Simulation summary

* Ca$_2$TiRh$_4$As$_3$ [P$\bar{4}$m2], neutral point defect Ca$_{\mathrm{i}}$, simulation box of 30 atoms: GGA-PBEsol density of states within about 0.4 eV of the Fermi energy 0.554 states/eV per atom